First-principles data

orthorhombic Ni<sub>3</sub>Sn<sub>2</sub>Sb(110) (Cmcm, orthorhombic), 11.8-Å-thick slab | DFT (LDA) (remark: doubtful: it includes the strain energy of another functional's geometry) | surface formation energy: 1.47 J/m2
tetragonal Ti<sub>2</sub>Fe(001) (I4/mmm, tetragonal), 9.4-Å-thick slab | r2SCAN+rVV10 (remark: doubtful) | surface formation energy: 1.92 J/m2
rhombohedral SrMgPdAg(11-20) (R3m, rhombohedral), 9.2-Å-thick slab | DFT-HSE06 (remark: doubtful: it includes the strain energy of another functional's geometry) | surface formation energy: 0.77 J/m2
trigonal MgCd<sub>2</sub>Zn<sub>3</sub>S<sub>6</sub>(10-10) (P31m, trigonal), 5.9-Å-thick slab | DFT-HSE06 | surface formation energy: 0.40 J/m2
Sc2PdCu2 (I4/mmm), (101) surface, 9.6 Å film | DFT (LDA) (remark: doubtful: it includes the strain energy of another functional's geometry) | surface formation energy: 1.98 J/m2
orthorhombic Ag<sub>2</sub>SnS<sub>2</sub>Se(100) (Cmc2<sub>1</sub>, orthorhombic), 18.3-Å-thick slab | DFT-PBEsol | surface formation energy: 0.19 J/m2
tetragonal Zr<sub>2</sub>TiSi<sub>2</sub>(100) (P4/mbm, tetragonal), 10.2-Å-thick slab | PET-OMAD-S (machine-learned potential) | surface formation energy: 2.35 J/m2
tetragonal SrMgPdSi<sub>2</sub>(100) (I-4m2, tetragonal), 4.2-Å-thick slab | DFT (LDA) (remark: doubtful: it includes the strain energy of another functional's geometry) | surface formation energy: 1.15 J/m2
tetragonal AgSnBi(100) (I4mm, tetragonal), 8.4-Å-thick slab | PET-OMAD-S (machine-learned potential) | surface formation energy: 0.53 J/m2
tetragonal Sr<sub>2</sub>SbBr(101) (I4<sub>1</sub>/amd, tetragonal), 5.8-Å-thick slab | DFT (LDA) | surface formation energy: 0.51 J/m2
orthorhombic Ba<sub>2</sub>IrPdIn<sub>4</sub>(010) (Amm2, orthorhombic), 4.5-Å-thick slab | DFT-HSE06 (remark: doubtful: it includes the strain energy of another functional's geometry) | surface formation energy: 0.80 J/m2
tetragonal Rb<sub>2</sub>NaHgF<sub>6</sub>(100) (I4/m, tetragonal), 9.2-Å-thick slab | PET-MAD-S 1.6 (machine-learned potential) | surface formation energy: 0.43 J/m2
orthorhombic Sc<sub>2</sub>HfPd<sub>3</sub>Ge<sub>3</sub>(110) (Amm2, orthorhombic), 3.7-Å-thick slab | DFT-HSE06 (remark: doubtful: it includes the strain energy of another functional's geometry) | surface formation energy: 1.78 J/m2
Mg4Ga2N (I41/amd), (110) surface, 7.5 Å film | PET-OMAD-S (machine-learned potential) | surface formation energy: 1.09 J/m2
tetragonal VAu<sub>3</sub>(100) (P4/nmm, tetragonal), 9.3-Å-thick slab | r2SCAN+SOC (remark: doubtful: it includes the strain energy of another functional's geometry) | surface formation energy: 1.25 J/m2
orthorhombic ordered Ga<sub>0.5</sub>Al<sub>0.5</sub>As<sub>0.5</sub>Sb<sub>0.5</sub>(100) (Pmm2, orthorhombic), 6.3-Å-thick slab | DFT-r2SCAN | surface formation energy: 0.73 J/m2
orthorhombic SrCa<sub>2</sub>Ir(001) (Cmcm, orthorhombic), 4.6-Å-thick slab | DFT-r2SCAN | surface formation energy: 0.53 J/m2
tetragonal Au<sub>4</sub>Cu<sub>4</sub>Ge(001) (I4/mmm, tetragonal), 7.5-Å-thick slab | HISS (remark: doubtful: it includes the strain energy of another functional's geometry) | surface formation energy: 1.04 J/m2
trigonal BaLaPd<sub>2</sub>Sb<sub>2</sub>(11-20) (P-3m1, trigonal), 9.1-Å-thick slab | DFT-r2SCAN | surface formation energy: 0.87 J/m2
tetragonal ZrTa<sub>2</sub>Al<sub>4</sub>(101) (I4/mmm, tetragonal), 12.6-Å-thick slab | vdW-DF-cx (remark: doubtful: it includes the strain energy of another functional's geometry) | surface formation energy: 2.25 J/m2
trigonal Ti<sub>3</sub>VAl<sub>2</sub>N<sub>2</sub>(11-20) (P3m1, trigonal), 7.3-Å-thick slab | DFT-HSE06 (remark: doubtful: it includes the strain energy of another functional's geometry) | surface formation energy: 2.35 J/m2
tetragonal ScTi<sub>2</sub>PtN(100) (I4/mcm, tetragonal), 11.4-Å-thick slab | HISS (remark: doubtful: it includes the strain energy of another functional's geometry) | surface formation energy: 2.19 J/m2
Ca4AuAgN2 (Amm2), (010) surface, 8.8 Å film | DFT (LDA) (remark: doubtful: it includes the strain energy of another functional's geometry) | surface formation energy: 1.41 J/m2
monoclinic ordered In<sub>0.5</sub>Al<sub>0.5</sub>P<sub>0.5</sub>Sb<sub>0.5</sub>(010) (P2<sub>1</sub>/m, monoclinic), 9.9-Å-thick slab | DFT (LDA) (remark: doubtful: it includes the strain energy of another functional's geometry) | surface formation energy: 0.52 J/m2
tetragonal Hf<sub>4</sub>NbN<sub>5</sub>(001) (I4/m, tetragonal), 9.0-Å-thick slab | DFT-HSE06 (remark: doubtful: it includes the strain energy of another functional's geometry) | surface formation energy: 1.67 J/m2
tetragonal Nb<sub>2</sub>MnSi<sub>2</sub>(100) (P4/mbm, tetragonal), 9.5-Å-thick slab | MACE-MPA-0 (machine-learned potential) (remark: not the ground state) | surface formation energy: 2.11 J/m2
monoclinic FrAgF<sub>5</sub>(100) (C2/m, monoclinic), 4.4-Å-thick slab | DFT-PBEsol | surface formation energy: 0.07 J/m2
tetragonal Mn<sub>2</sub>Hg<sub>5</sub>(100) (P4/mbm, tetragonal), 4.9-Å-thick slab | DFT-r2SCAN | surface formation energy: 0.54 J/m2
tetragonal ordered W<sub>1.5</sub>Mo<sub>0.5</sub>Cr(101) (P4/mmm, tetragonal), 8.7-Å-thick slab | DFT-PBEsol | surface formation energy: 3.77 J/m2
monoclinic K<sub>5</sub>AuCl<sub>4</sub>(010) (C2/m, monoclinic), 8.9-Å-thick slab | HSE12s+SOC (remark: doubtful: it includes the strain energy of another functional's geometry) | surface formation energy: 0.24 J/m2
tetragonal CdSn<sub>4</sub>Te<sub>5</sub>(110) (I4, tetragonal), 7.0-Å-thick slab | DFT-PBEsol | surface formation energy: 0.32 J/m2
InGa2B2P5 (R3m), (11-20) surface, 7.3 Å film | DFT-r2SCAN | surface formation energy: 0.50 J/m2